Simulation summary

Formula, Space group, System, Functional, Remark, Result
NbWMoSe6, Cm, "N substituting for Se (site 3 of 6), 1 in 18", rVV10, -, electronic density of states near the Fermi level (within about 0.4 eV) 0.452 states/eV per atom
Y₃PBi₂, "P-3m1, trigonal", "V_P⁰ defect, 24-atom cell", r2SCAN, -, electronic density of states near the Fermi level (within about 0.4 eV) 0.275 states/eV per atom
PbGa₃Zn₆Sr₃Ge₂, "Fmm2, orthorhombic", -, MS-PBEl, -, electronic density of states near the Fermi level (within about 0.4 eV) 0.258 states/eV per atom
AuPd₃La₂P₄, "P-4m2, tetragonal", "P_Au⁰ defect, 40-atom cell", r2SCAN+SOC, -, electronic density of states near the Fermi level (within about 0.4 eV) 0.337 states/eV per atom
Al₂Ag₃Ni₂Cu, "Pmm2, orthorhombic", -, r2SCAN+rVV10, -, electronic density of states near the Fermi level (within about 0.4 eV) 0.407 states/eV per atom
Ga₇Ag, "Fm-3m, cubic", -, HSE06, doubtful, electronic density of states near the Fermi level (within about 0.4 eV) 0.366 states/eV per atom
Ta9MoNb2C6, Cm, close pair, PBEsol, -, electronic density of states near the Fermi level (within about 0.4 eV) 0.353 states/eV per atom
NaSrTa2O6, Cmmm, "neutral O vacancy (site 3 of 3), 30-atom cell", r2SCAN, doubtful: a label or description may not fit the structure that was computed, electronic density of states near the Fermi level (within about 0.4 eV) 0.213 states/eV per atom
AgIrMo₅Ti, "Pmm2, orthorhombic", "V_Ag⁰ defect, 32-atom cell", OFR2, -, electronic density of states near the Fermi level (within about 0.4 eV) 0.976 states/eV per atom
NiIr₇, "Fm-3m, cubic", "Pt_Ni defect, 1 in 4", r2SCAN, -, electronic density of states near the Fermi level (within about 0.4 eV) 0.945 states/eV per atom; spin polarisation in the vicinity of the Fermi level -2.26 %
In₃Pd₂, "P-3m1, trigonal", "Y_Pd defect, 5.56% Y", vdW-DF3-opt2, -, electronic density of states near the Fermi level (within about 0.4 eV) 0.347 states/eV per atom
V₄CaO₈, "P1, triclinic", -, mBEEF, -, electronic density of states near the Fermi level (within about 0.4 eV) 0.269 states/eV per atom; spin polarisation in the vicinity of the Fermi level 99.99 %; maximum local spin moment 1.903 Bohr magnetons
Pt₃Co₁₃, "P-6m2, hexagonal", "Fe_Pt defect (site 1 of 2), 1 in 9", r2SCAN, -, electronic density of states near the Fermi level (within about 0.4 eV) 0.803 states/eV per atom; spin polarisation in the vicinity of the Fermi level -67.81 %; total magnetic moment per cell 78.96 Bohr magnetons; maximum local spin moment 3.010 Bohr magnetons
VMoO5, P4/n, "Fe substituting for Mo, 1 in 4", PBEsol, -, electronic density of states near the Fermi level (within about 0.4 eV) 0.121 states/eV per atom; spin polarisation in the vicinity of the Fermi level -55.16 %; total magnetic moment per cell 4 Bohr magnetons; maximum local spin moment 3.301 Bohr magnetons
BaAuSbSe3, P21/m, "Mg substituting for Sb, 1 in 4", rMS-RPBEl, -, electronic density of states near the Fermi level (within about 0.4 eV) 0.058 states/eV per atom
AlRh₃Ca₂, "R-3m, rhombohedral", "Zn_Al defect, 1 in 4", r2SCAN, -, electronic density of states near the Fermi level (within about 0.4 eV) 0.631 states/eV per atom
Al₅Ag, "P4/mmm, tetragonal", "Cd_Al defect (site 1 of 3), 1 in 20", AM05, -, electronic density of states near the Fermi level (within about 0.4 eV) 0.392 states/eV per atom
Co₁₂W₂TaTi, "Amm2, orthorhombic", "V_Co⁰ defect (site 2 of 6), 32-atom cell", PBEsol, -, electronic density of states near the Fermi level (within about 0.4 eV) 1.011 states/eV per atom
Zn₃Cu₂PtHf₃, "P-62m, hexagonal", "Cd_Zn defect, 16.7% Cd", AM05, -, electronic density of states near the Fermi level (within about 0.4 eV) 0.698 states/eV per atom
Rh₆MgSi₄, "P-6m2, hexagonal", "V_Rh⁰ defect (4-fold site), 33-atom cell", HSE06, -, electronic density of states near the Fermi level (within about 0.4 eV) 0.246 states/eV per atom
Pd₁₄MgSb, "P4/mmm, tetragonal", "In_Pd defect (site 1 of 5), 1 in 28", BLYP, -, electronic density of states near the Fermi level (within about 0.4 eV) 1.021 states/eV per atom
PbAgCe, "P6₃mc, hexagonal", -, PBEsol, -, electronic density of states near the Fermi level (within about 0.4 eV) 2.537 states/eV per atom; spin polarisation in the vicinity of the Fermi level 76.82 %; maximum local spin moment 0.894 Bohr magnetons
Mo₆WNb, "P4/mmm, tetragonal", "W_Mo⁰ defect (site 1 of 3), 32-atom cell", PBEsol, -, electronic density of states near the Fermi level (within about 0.4 eV) 0.513 states/eV per atom
In2GaTe3, P-3m1, "neutral Te-on-Ga antisite, 24-atom cell", r2SCAN, doubtful, electronic density of states near the Fermi level (within about 0.4 eV) 0.427 states/eV per atom